According to r²SCAN, CoTcTi in Ima2 has a volumetric mass density of 8.43 g/cm^3, an E_coh of 5.41 eV/atom and an electronic density of states at the Fermi level N(E_F) of 0.876 per eV per atom.